compound	case	theory	remark	result
clean ZrN(100) surface after uptake of 4.8 F atoms/nm²	surface unit cell of 0.84 nm²	r²SCAN+rVV10	-	work function 5.24 eV; change in work function from the unmodified surface 2.95 eV
Mo(110) (clean)	band of the symmetric C-H stretch of CH3 bonded to O (one mode per cell) at the reacting site before the step OMe* + H* → MeOH (earlier: MeOH dissociates at a bond to H), 1.1 nm² supercell	rev-vdW-DF2	not checked against measurements	infrared intensity (per cell, field normal to the surface) 18 km/mol
otherwise bare β2(2×4)-reconstructed InAs(001) surface	reaction PH3(g) + Cl* → PH2* + HCl(g) (exchange with a surface group; the molecule's H atom bonds to the surface group's Cl atom, and the rest of the molecule stays on the surface) at a surface In atom at the trench's edge, H* on an As next to the site, 2.96 nm² cell	r²SCAN+rVV10	the saddle may be that of another motion	zero-point correction to the activation barrier (from the adsorbed state) -0.08 eV; zero-point correction to the transition-state energy (relative to the separated reactants) -0.01 eV
SiH3(NMe2) adsorbed on Si(100)-(2×1), with one Br on each dimer atom	adsorbed without dissociation, 0.85/nm²	RPBE-D3//r²SCAN+rVV10	not checked against measurements	adsorption energy (negative if bound) -0.36 eV